Calculated properties

Crystal & Space group & System & Theory & Remark & Result \\
\hline
the gas-phase reaction InH2(SiH3) → InH2 + SiH3 & - & - & a collision-limit estimate on ωB97M-V//PBE0-D3(BJ) & not checked against measurements & upper bound on log10(k∞/s⁻¹) at 200 °C -12.4; upper bound on log10(k∞/s⁻¹) at 300 °C -7.3; upper bound on log10(k∞/s⁻¹) at 400 °C -3.8 \\
aqueous conversion of [Ti(C2H3O3)(OH)(H2O)4]²⁺ (octahedral, singlet, ligand bound by 1 alcohol O, protonated at carboxyl O) to [TiO(C2H4O3)(H2O)4]²⁺ (octahedral, singlet, ligand bound by 1 carboxyl O, protonated at alcohol O and carboxyl O) & - & balanced by liquid water; ligand, in any protonation state: glycolate & LC-ωPBE-D3(BJ)/SMD//B3LYP-D4 with no outer waters & not checked against measurements & change in standard Gibbs free energy at 25 °C 6.2 kJ mol⁻¹ \\
monoclinic zirconium oxide & - & lanthanum–vacancy complex (La_Zr–V_O), charge 0, spin 1/2, on the O site with 3 Zr at a mean 2.09 Å, about C1 symmetry, nucleus: La with 7 O at 2.24 to 3.13 Å, part of the defect, 3.38 Å from the atom with the most spin & DD-PBE0 on HSE06 geometries & hardly checked against measurements for such a metal; the isotropic part lacks core polarization & A_iso(¹³⁹La) 334 MHz; b(¹³⁹La) (A∥ = a_iso + 2b) 39.3 MHz \\
A-lanthanum(III) oxide & - & aluminum–vacancy complex (Al_La–V_O), charge +2, at a 6-fold site of O, 4-fold site of O and a 4-fold site of O, C1 symmetry, local vibrational mode: the highest of 4 & r2SCAN & - & modal KE fraction (O neighbour, 1.81 Å from defect Al) 0.42; kinetic energy distribution (KED) fraction for the Al atom in the defect 0.28; modal KE fraction (O neighbour, 1.82 Å from defect Al) 0.22; tilt of the defect Al atom's oscillation direction away from the c-axis 38 degrees \\
clean Mo(110) & - & band of the antisymmetric stretch of H bonded to Mo and Si (mixed with the symmetric stretch of H bonded to Mo and Si; one mode per cell) at the reacting site after the step SiH3* → SiH2* + H* (earlier: SiH4 dissociates at its bond to H), slab model with a cell area of 1.1 nm² & r2SCAN+rVV10 & such values missed their lab check in r2SCAN+rVV10; the product may have lower forms & harmonic vibrational wavenumber ν̃ 1046 cm⁻¹; harmonic freq. (deuterated, H → D) 752 cm⁻¹ \\
thermal ALD of CoSi2 on Co/Si-terminated CoSi2(110) from Co(CH2CHCH2)(CO)3, then SiH2I2 & - & doses: 10 Pa for 2 s then 100 Pa for 10 s, with 5 s purges & a mean-field microkinetic model on rev-vdW-DF2 (worse than guessing on published processes) & this model missed its lab check; the model has no sink for the precursor's carbon, so any that stays limits growth; some by-products' volatility is assumed; no growth of CoSi2, with solid C favoured; that may be false, as this functional puts deposition too far uphill; not yet steady & net growth per cycle (GPC) of Co at 100 °C 0.016 atoms/nm²; net growth per cycle (GPC) of Si at 100 °C 0.032 atoms/nm² \\
ferroelectric o-phase (Pca21) HfO₂ (001) layer between two grounded Mo (110) contacts & - & 8 cation layers thick, bcc Mo strained to match the film, single domain with abrupt interfaces, polarization relative to cubic fluorite & LDA on r2SCAN+rVV10 geometries & the same calculation in r2SCAN+rVV10 missed its lab check; includes any change in the interface's bonding & change in electron Schottky barrier height on polarization reversal (P away from minus toward the electrode) -0.42 eV \\
reaction RhCp(CO)2* → RhCp(CO)* + CO* on Rh(100) & - & - & RPBE//rev-vdW-DF2 & this method puts whole depositions too far uphill; an adsorbate's ring lies on the surface, and has nearly left its metal; a ligand is bound by another atom than usual & ΔE_rxn (species adsorbed separately) -0.35 eV \\
copper dialuminide & I4/mcm & Ru-O pair (Ru on Cu's site and interstitial O), θ phase, supercell of 96 sites, pair separation 3.19 Å, 2 common host neighbours, O coordinated by 4 Al & r2SCAN & not checked against measurements; may not be converged with the k-mesh & pair binding energy (positive when binding is favorable) 0.008 eV \\
NiCl₂(101̄4) + 1 NiCl₂ unit & - & reaction Ni* + 2 Cl* + 2 H2(g) → NiH2(g) + 2 HCl(g) at the added Ni atom (originally bonded to 4 Cl), in-plane supercell area: 1.44 nm2 & rev-vdW-DF2//r2SCAN+rVV10 & r2SCAN+rVV10 missed its lab check on which materials etch; another spin state is close in energy & ΔE_rxn per atom removed (overall reaction) 4.09 eV \\
gaseous Ta(iPr)Cl4 & - & name: tetrachloro(isopropyl)tantalum & G0W0@ωB97X-D3(BJ)//ωB97X-D3(BJ) & not checked against measurements & binding energy of the occupied level numbered 7 from the HOMO, degenerate sets counted once 13.0 eV; binding energy of the occupied level numbered 8 from the HOMO, degenerate sets counted once 13.1 eV; binding energy of the occupied level numbered 9 from the HOMO, degenerate sets counted once 13.5 eV; binding energy of the occupied level numbered 10 from the HOMO, degenerate sets counted once 13.7 eV; binding energy of the occupied level numbered 11 from the HOMO, degenerate sets counted once 14.1 eV; binding energy of the occupied level numbered 12 from the HOMO, degenerate sets counted once 14.5 eV \\
encounter complex of In(CH₃)₃ and (CH₃)₂NNH₂ in the gas-phase protolysis yielding In(CH₃N(CH₃)NH)(CH₃)₂ and CH₄ & - & singlet state & PBE0-D3(BJ)//ωB97X-D3(BJ) & not checked against measurements & ΔH_298 with respect to the isolated reactants -71.2 kJ mol⁻¹ \\
hydroxylated m-HfO₂(1̄11) termination (per nm²: 2.3 terminal OH, 2.3 μ-OH, 2.3 H₂O) & - & C atom (bonded to 3 H and C) of intact adsorbed acetic acid, adsorbed at a surface density of 0.76 × 10¹⁴ per cm² & HSE06 ΔSCF on r2SCAN+rVV10 geometries & not checked against measurements; at best metastable, as a reacted form is lower & C 1s CLS vs. the C site with 3 H and one C as bonded neighbors in gas-phase AcOH -0.66 eV \\
initially bare MgO(100), then modified (O replaced by 2 F: 0.7 per nm²) & - & recoil ejection of F from the surface, kick along the outward normal to the F atom, which has 2 F-Mg bonds to the surface and is outermost, 1.41 nm² cell at 0 K & r2SCAN molecular dynamics & not checked against measurements; it probably comes clear as an ion, and the cost of making it neutral is counted & estimated outward kinetic energy of the ejected F atom after a recoil of 7.186 eV 0.07 eV \\
the reaction Ni(EtCp)2(g) + 1/2 Si2H6(g) → NiSi(s) + 2 cyclo[C(CHCH3)CHCHCHCH](g) + 5/2 H2(g) & - & - & RPBE//rev-vdW-DF2 & this method missed its lab check, putting depositions too far uphill & electronic energy of reaction 0.06 eV; free energy of reaction, ΔGr, at 200 °C and a partial pressure of 1 bar for each gas -2.12 eV; free energy of reaction, ΔGr, at 300 °C and a partial pressure of 1 bar for each gas -2.50 eV; free energy of reaction, ΔGr, at 400 °C and a partial pressure of 1 bar for each gas -2.89 eV \\
alpha-aluminium oxide & R3̄c & chlorine–zinc complex (Cl_O–Zn_Al), charge +1, spin 1/2, about C1 symmetry, nucleus: Al with 6 O at 1.82 to 2.01 Å, 1.87 Å from the atom with the most spin & r2SCAN on HSE06 geometries & the isotropic part lacks core polarization & a_iso(²⁷Al) -23.6 MHz; axial part b of the aluminum-27 hyperfine interaction (A∥ = A_iso + 2b) 0.81 MHz \\
amorphous phase of GeSe₂ & - & one H2O molecule, at one cell's bottleneck, in a ring of 10 Ge and 10 Se atoms, centred 2.46 Å from the nearest atom of the undisturbed glass, closest contact H to Se 2.33 Å, at the transition state & r2SCAN+rVV10 & a learned potential made the glass; one of the path's saddles is unconfirmed, so the barrier may be too low & 7th highest harmonic eigenfrequency of the guest with the glass immobilised 200 cm⁻¹; 8th highest harmonic eigenfrequency of the guest with the glass immobilised 110 cm⁻¹ \\
clean germanium (001) surface with a 2×1 reconstruction & - & neutral Bi atom on Ge's site, 1.28 nm² simulation cell & r2SCAN+rVV10 & this method missed its lab check; includes a rearrangement of the surface & ΔE(9→top), negative when favorable -1.67 eV \\
titanium(IV) carbide & Fm3̄m & vacancy-assisted bismuth migration, on the C sublattice, in a pair with one C vacancy & RPBE on r2SCAN geometries & not checked against measurements; activation energies built on it missed their lab check & migration energy for three-dimensional diffusion 2.88 eV; maximum saddle-point energy of the dopant-moving jumps, with the lowest dopant–vacancy pair as zero 1.58 eV \\
a shorted capacitor of polar (Pca21) Hf0.5Zr0.5O2 (001) between Ti-ended TiN(111) electrodes & - & 8 cation planes thick, ordered alloy, rock-salt TiN strained to fit the film, abrupt single-domain model, polarization counted from cubic fluorite, with Nb in place of the metal of the electrode's first plane at its top interface, polarized away from the top interface & PBEsol with a finer k-mesh on r2SCAN+rVV10 geometries & the same calculation in HSE06 missed its lab check; the film became distorted at an interface & electron barrier height for polarization directed away from the interface 0.84 eV; electron barrier height for polarization directed toward the interface 0.32 eV; hole SBH at the interface on the tail side of the polarization vector 3.17 eV; Schottky barrier for holes ΦBp (P toward the contact) 3.69 eV \\
GaN (wurtzite), Sr content 4.17% and Ti content 4.17% of cation sites & - & unstressed, one Ga₄₄Sr₂Ti₂N₄₈ SQS, +P to −P along the lowest unconstrained path located, 48 f.u. switched & HSE06 on r2SCAN+rVV10 geometries & not checked against measurements & polarization reversal barrier 95.9 meV per formula unit \\
atomic H adsorbed on Ir(111) precovered with 1.9 hfac per nm² & - & 1.61 nm² cell, hfac: hexafluoroacetylacetonate & optB88-vdW//rev-vdW-DF2 & the same calculation in rev-vdW-DF2 missed its lab check on clean surfaces & E_f [reference species: H₂(g)] -0.44 eV \\
gaseous Al(SiMe3)Cl & - & name: chloro(trimethylsilyl)aluminium & binary-encounter-Bethe (BEB) theory on G0W0 levels//ωB97X-D3(BJ) & not checked against measurements & total electron-impact ionization cross section Q_ion(8 eV) 0.152 Å²; total electron-impact ionization cross section Q_ion(10 eV) 0.639 Å²; total electron-impact ionization cross section Q_ion(12 eV) 1.62 Å²; total electron-impact ionization cross section Q_ion(15 eV) 4.23 Å²; total electron-impact ionization cross section Q_ion(20 eV) 9.41 Å²; total electron-impact ionization cross section Q_ion(30 eV) 15.9 Å² \\
WCl₅ on clean Ta-terminated θ-TaN(0001) & - & non-dissociative adsorption, θ = 1.12 nm⁻² & vdW-DF2 & the same calculation in r2SCAN+rVV10 missed its lab check; partly dissociated, with a bond stretched by over 18%; the surface is metastable, as it has a lower form; at best metastable, as a reacted form is lower in r2SCAN+rVV10 & binding energy to the surface (negative if bound) -4.78 eV \\